Calculated properties

Au-Cu-Sn compound Au5CuSn6 (P-31m) | MACE-MPA-0 (machine-learned potential) | elastic stiffness c44 18.02 GPa | isotropic Poisson ratio (VRH) 0.397 | speed of sound (longitudinal, polycrystalline) 3.009 km s⁻¹ | transverse elastic wave velocity in the polycrystal 1.245 km s⁻¹ | Debye characteristic temperature from elastic data 147.1 K
cadmium manganese mercury telluride (Cd2MnHgTe4) (Pmm2), Fe dopant on a Mn site, 1 in 4 | rMS-RPBEl (remark: doubtful: it includes the strain energy of another functional's geometry) | substitutional energy 1.12 eV
AlNbO4 (P2/c), neutral Nb-on-Al antisite, 48-atom cell, from the pure elements | DFT-r2SCAN | formation enthalpy 2.82 eV
In3Se2S2 (C2/m), (010) surface, 5.8 Å film | DFT-PBEsol | E_surf 0.52 J/m²